[HSE06] SrLi₂ [P6/mmm]: density of states within about 0.2 eV of the Fermi level = 0.545 states/eV per atom, mean Fermi velocity = 6.916 10⁵ m/s
[GFN1-xTB (tight binding)] ordered AlAs₀.₇₅Sb₀.₂₅ [Pmm2], under 1.5 GPa pressure: volume = 22 Å³/atom
[PBEsol] HgGeO₃ [R3̄c]: formation energy = -1.1 eV/atom
[mBEEF] KSe₈ [I4/mmm]: formation energy = 0.0 eV/atom